{"compound": "Si", "space_group": "Fd-3m", "system": "Sn dopant on the Si lattice site at the Shockley partial with 90° between its line and Burgers vector, Burgers vector 1/6⟨112⟩, line along ⟨110⟩, glide plane (111), core structure: glide set, with the single-period reconstruction, one defect per 15.4 Å of line", "method": "HSE06 on r2SCAN geometries", "remark": "the same calculation in r2SCAN missed its lab check", "defect–dislocation binding energy for q = 0, positive for attraction [eV]": 0.49}
{"compound": "NiAl", "space_group": "Pm-3m", "system": "surface step with line direction [1-10] on the (110) plane, unreconstructed, one layer high, from the vicinal (5 5 -1) surface with terraces 14.3 Å wide, second lowest-energy edge termination in PBEsol at midway chemical potentials, whose least coordinated atom is Ni with 7 neighbours, with 0.5 fewer Al atoms per period than the crystal and its terraces would have, for the Al atom with 11 neighbours within 2.98 Å", "method": "GGA-PBEsol", "atomic shift from the bulk-truncated position perpendicular to the vicinal plane (positive toward the vacuum) [Å]": 0.17, "mean signed deviation of bond lengths from their bulk values [%]": 1.5}
{"compound": "Chevrel phase InMo6Se8", "space_group": "R-3", "system": "r2SCAN structure", "method": "LAK", "areal ballistic conductance for transport normal to the (0001) plane [×10¹⁵ S/m²]": 0.182, "areal ballistic conductance for transport normal to the (10-10) plane [×10¹⁵ S/m²]": 0.172, "areal ballistic conductance for transport normal to the (11-20) plane [×10¹⁵ S/m²]": 0.172, "areal ballistic conductance for transport normal to the (10-11) plane [×10¹⁵ S/m²]": 0.174}
{"compound": "hydroxylated alpha-Al2O3 (0001) carrying 15.3 × 10¹⁴ bridging OH/cm²", "system": "gain peak (mostly the umbrella of CH3 bonded to Si; the higher in wavenumber of 2 such) in the infrared difference spectrum (after less before, reacting groups only, field normal to the surface, 20 cm-1 line width) of the step O-H* + SiMe3Cl → O-SiMe3* + HCl, 1.4 nm² cell", "method": "r2SCAN+rVV10", "remark": "such values missed their lab check in r2SCAN+rVV10; the product may have lower forms", "harmonic normal-mode frequency [cm-1]": 1259}
{"compound": "P21/c Hf0.5Zr0.5O2 with 6.25% of the cations replaced by Mg, charge-balanced by O vacancies at 3.12% site concentration", "system": "stress-free, one quasi-random Hf15Zr15Mg2O62 cell", "method": "DFT-LDA", "remark": "not checked against measurements", "smallest pseudocubic lattice constant [Å]": 5.078, "second-longest pseudocubic lattice parameter [Å]": 5.124, "long-axis lattice parameter of the pseudocubic cell [Å]": 5.236}
{"compound": "amorphous InGaZnO4 of low density (5.53 g/cm³)", "system": "17 O atoms (those within 4 Å of the defect) at an O vacancy holding one H (charge -1; as H on metal; the missing O was bonded to 2 In and 1 Zn; nearest metals Zn at 1.7 Å, In at 1.7 Å, In at 2.3 Å, Zn at 3.2 Å and In at 3.3 Å)", "method": "r2SCAN meta-GGA", "remark": "not checked against measurements; a learned potential made the glass; metals trap two of the electrons, and in HSE06 such forms are almost never as stable as charge +1; without the cell's charged background, about 0.2 eV higher per unit of positive charge", "mean initial-state O 1s core-level shift (CLS) in binding energy vs. the same atoms without the defect [eV]": -0.19}
{"compound": "RhF4/Rh(111) adsorption system", "method": "rev-vdW-DF2", "remark": "this method missed its lab check on binding energies", "free energy of adsorption with harmonic vibrational contributions at 200 °C and 10 Pa [eV]": -2.59, "free energy of adsorption with harmonic vibrational contributions at 300 °C and 10 Pa [eV]": -2.32, "free energy of adsorption with harmonic vibrational contributions at 400 °C and 10 Pa [eV]": -2.05}
{"compound": "gas-phase reaction Ru(C6H6) + Si(OH)(NH2)3 → RuH(OSi(NH2)3)(C6H6)", "system": "second reactant: a molecular model of a silanol on nitride; surface modeled: silicon nitride", "method": "PW6B95-D3(BJ)//ωB97X-D3(BJ) (ωB97X-V for some structures)", "remark": "not checked against measurements; another of the model's groups binds in the highest saddle, which may lie too low", "activation enthalpy ΔH‡ at 298 K for the singlet pathway from isolated reactants [kJ mol⁻¹]": -72.1}
{"compound": "β-Ga2O3", "system": "beryllium-sulfur pair (Be_Ga–S_O), charge +3, at a 6-fold site of Ga and a 4-fold site of O, C1 but nearly Cs symmetry, local vibrational mode: the 2nd highest of 3, an asymmetric O-S-O stretch", "method": "r2SCAN meta-GGA", "remark": "the structure may be metastable in r2SCAN", "mode kinetic energy fraction on O at 1.58 Å from the defect S atom (higher value of 2 such neighbors)": 0.40, "kinetic energy distribution (KED) fraction for the S atom in the defect": 0.32, "fractional contribution to the mode's kinetic energy from the smaller contributor of 2 oxygen atoms 1.58 Å from the defect's sulfur": 0.16, "kinetic energy distribution (KED) fraction for the Be atom in the defect": 0.03}
{"compound": "gas-phase DEA channel Co(SiCl3)(CO)4 + e⁻ → Co(SiCl3)(CO)3⁻ + CO", "method": "ωB97M-V//ωB97X-D3(BJ)", "remark": "not checked against measurements; the double hybrid and the other functionals disagree", "minimum energy thermochemically required for the reaction at 0 K [eV]": -1.44}
{"compound": "reaction Ru(acac)2* + H* → Ru(acac)* + Hacac* on Al-terminated RuAl(100)", "system": "Hacac: acetylacetone (enol), acac: acetylacetonate", "method": "r2SCAN+rVV10//rev-vdW-DF2", "remark": "the same calculation in rev-vdW-DF2 missed its lab check; only an estimate, as no saddle converged", "transition-state energy relative to the separately adsorbed reactants [eV]": 2.16}
{"compound": "thermal atomic layer deposition of CoSi on the Co/Si-terminated (100) surface of CoSi by sequential exposure to Co(acac)3, Si2Cl6 and H2", "system": "doses: 10 Pa for 2 s then 100 Pa for 10 s then 100 Pa for 10 s, with 5 s purges, acac: acetylacetonate", "method": "a mean-field microkinetic model on optB88-vdW//rev-vdW-DF2 (worse than guessing on published processes)", "remark": "this model missed its lab check; the model has no sink for the precursor's carbon, so any that stays limits growth; some by-products' volatility is assumed; self-limited growth, off the film's composition", "net Co GPC at 400 °C [atoms/nm²]": 0.77, "net Si GPC at 400 °C [atoms/nm²]": 0.23}
{"compound": "reaction Cu(hfac)(vtms)* + H* → Cu(vtms)* + Hhfac* on Al-terminated θ-CuAl2(001)", "system": "Hhfac: hexafluoroacetylacetone (enol), hfac: hexafluoroacetylacetonate, vtms: vinyltrimethylsilane, SiC5H12", "method": "rev-vdW-DF2", "remark": "this method missed its lab check; only an estimate, as no saddle converged", "transition-state energy relative to the separately adsorbed reactants [eV]": 0.81}
{"compound": "ZnO (0001) facet (wurtzite, fluorinated, bridging F density 5.6 nm⁻²) after an areal HF uptake of 7.4 nm⁻²", "system": "reaction HF(g) → HF(surface, split or whole), 1.08 nm² cell", "method": "rev-vdW-DF2//r2SCAN+rVV10", "remark": "not checked against measurements; a rebuilt layer, which a real surface needn't reach; the polar slab has an unscreened field", "ΔEr averaged over coverage from 0 to this value [eV]": -1.18, "coverage-averaged reaction energy, 5.6 nm⁻² → this coverage [eV]": -0.62}
{"compound": "gaseous LaI3", "system": "name: lanthanum triiodide", "method": "r2SCAN-D4//ωB97X-D3(BJ)", "vertical ionization energy [eV]": 8.88}
{"compound": "bare Mo(110)", "system": "reaction Ru(EtCp)2 → Ru(EtCp)* + EtCp* (Ru(EtCp)2 = bis(ethylcyclopentadienyl)ruthenium) at a full inhibitor layer of ethanol (bound by EtOH → C2H5O* + ½ H2; 5.9 per nm²), less one molecule per cell,, 1.54 nm² cell, gas at 10 Pa", "method": "transition-state theory on rev-vdW-DF2//r2SCAN+rVV10", "remark": "not checked against measurements; a product has no bond to the surface, and might desorb; a spectator ligand has slipped on or left its metal; from a constrained structure, not a true saddle; the product can fall back, so it assumes a further step that takes 1 s; the reference layer relaxed to a lower form; the top may be a constrained point on the way into the layer; with estimated vibrations", "common logarithm of the net per-site reaction rate in s⁻¹ at 150 °C, competition from other reactions ignored": -21.9, "common logarithm of the net per-site reaction rate in s⁻¹ at 250 °C, competition from other reactions ignored": -20.3, "common logarithm of the net per-site reaction rate in s⁻¹ at 350 °C, competition from other reactions ignored": -19.3}
{"compound": "gaseous SnMe2(OMe)", "system": "name: methoxodimethyltin", "method": "B2GP-PLYP-D3(BJ)//ωB97X-D3(BJ)", "remark": "not checked against measurements", "vertical ionization energy [eV]": 7.40, "IE_ad [eV]": 6.47, "vertical EA [eV]": 1.27, "EA_ad [eV]": 1.93, "vertical photodetachment energy of the anion [eV]": 2.46}
{"compound": "gaseous IrOF4", "system": "name: tetrafluorooxoiridium", "method": "ωB97X-D3(BJ)", "Hirshfeld partial charge on iridium [e]": 0.85, "Hirshfeld partial charge on oxygen [e]": -0.08, "lowest F Hirshfeld atomic charge [e]": -0.25, "most positive fluorine Hirshfeld atomic charge [e]": -0.13, "Hirshfeld spin density on Ir": 0.50, "Hirshfeld spin density on O": 0.39}
{"compound": "gas-phase dissociative ionization e⁻ + BBr3(OMe2) → BBr3 + Me2O⁺ + 2 e⁻", "method": "r2SCAN-D4//ωB97X-D3(BJ)", "remark": "not checked against measurements", "minimum energy thermochemically required for the reaction at 0 K [eV]": 9.95}
{"compound": "4H-SiC", "space_group": "P63mc", "system": "substitutional cobalt impurity at the carbon site, 4H polytype, quasi-cubic (k) C site, charge +1, Co relaxed off the site, like an interstitial beside a vacancy, no free-carrier scattering, 1e20 defects/cm³, 300 K, relaxation-time approximation", "method": "r2SCAN + T-matrix and Boltzmann transport", "remark": "this method missed its lab check on dopants that give free carriers; the defect's scattering is probably a little low", "50% accumulation frequency of the lattice thermal conductivity [THz]": 2.4, "MFP at the 50% point of the phonon thermal conductivity accumulation function [nm]": 920}
{"compound": "additional H atom in a-TiN", "system": "mean over cells, no tunneling", "method": "PBEsol + harmonic transition-state theory on rescaled r2SCAN geometries and vibrations", "remark": "not checked against measurements; for H in metallic glasses such barriers are mostly above the measured ones; a learned potential made the glass; may be off by several orders of magnitude", "log₁₀ D (D in m²/s) at 25 °C": -35.2, "log₁₀ D (D in m²/s) at 100 °C": -29.3, "log₁₀ D (D in m²/s) at 400 °C": -18.9}
{"compound": "antiperovskite Sc3PbB", "system": "r2SCAN structure", "method": "r2SCAN meta-GGA", "vF (Fermi-surface average) [×10⁵ m/s]": 2.66}
{"compound": "alpha-Ti", "space_group": "P63/mmc", "system": "interstitial oxygen, in the lowest form on its migration path", "method": "GGA-PBEsol", "remark": "this method missed its lab check", "relaxation volume [Å3]": 4.0}
{"compound": "gaseous Rh(O2CH)2⁻", "system": "singlet, anion of: bis(formato)rhodium", "method": "ωB97X-D3(BJ)", "Rh–O distance (center to ligand) [Å]": 2.179, "smallest oxygen–rhodium–oxygen angle [deg]": 61, "largest O–Rh–O bond angle [deg]": 180}